DFT results

## monoclinic hafnium oxide, Al_Hf-Va_O pair, energetically preferred configuration in each charge state
HSE06 results
remark: the supercell may bias an open shell's anisotropy; not checked against measurements
ε(+1/0) − E_VBM at ΔV/V = +1.5% (hydrostatic): 4.289 eV
defect level E(+1/0) − E_v, (001) biaxial strain of -2%: 4.410 eV
defect level E(+1/0) − E_v, (001) biaxial strain of +2%: 4.235 eV
(+1/0) charge transition level above the VBM at -1% strain under uniaxial stress along [100]: 4.317 eV
(+1/0) charge transition level above the VBM at +1% strain under uniaxial stress along [100]: 4.258 eV

## anatase (titanium dioxide), Bi_Ti, energetically preferred configuration in each charge state
HSE06 results
remark: an unsure charge correction; not checked against measurements
ε(+1/-1) − E_VBM at ΔV/V = +1.5% (hydrostatic): 2.603 eV
defect level E(+1/-1) − E_v, (001) biaxial strain of +2%: 2.567 eV
(+1/-1) charge transition level above the VBM at +1% strain under uniaxial stress along [100]: 2.664 eV

## 4H-silicon carbide (P6₃mc), F_C-Va_C pair, energetically preferred configuration in each charge state
HSE06 results
remark: its two charges lie on unlike sites or axes; not checked against measurements
ε(+1/0) − E_VBM at ΔV/V = +1.5% (hydrostatic): 2.195 eV
defect level E(+1/0) − E_v, (001) biaxial strain of +2%: 1.781 eV
thermodynamic transition level (+1/0) relative to the valence band maximum, uniaxial stress along [100] giving +1% strain, energetically preferred orientation: 2.100 eV

## wurtzite aluminum nitride (P6₃mc), C_Al, energetically preferred configuration in each charge state
HSE06 results
remark: not checked against measurements
ε(+1/0) − E_VBM at ΔV/V = +1.5% (hydrostatic): 3.805 eV
defect level E(+1/0) − E_v, (001) biaxial strain of +2%: 3.352 eV
thermodynamic transition level (+1/0) relative to the valence band maximum, uniaxial stress along [100] giving -1% strain, energetically preferred orientation: 3.944 eV
thermodynamic transition level (+1/0) relative to the valence band maximum, uniaxial stress along [100] giving +1% strain, energetically preferred orientation: 3.781 eV

## diamond cubic Si (Fd-3m), Ag on Si's site, in its lowest form at each charge
HSE06 results
remark: the spin is unsure
ε(-1/-2) − E_VBM at ΔV/V = +1.5% (hydrostatic): 1.129 eV

## IGZO (P2/m), N_O-Va_In pair, chemically ordered cations, lowest-energy relaxed structure in each charge state
HSE06 results
remark: the supercell may bias an open shell's anisotropy; its two charges lie on unlike sites or axes; a charge isn't stable at this strain; not checked against measurements
ε(+1/0) − E_VBM at ΔV/V = +1.5% (hydrostatic): 2.279 eV
(+1/0) charge transition level above the VBM at -1% strain under uniaxial stress along [100]: 2.264 eV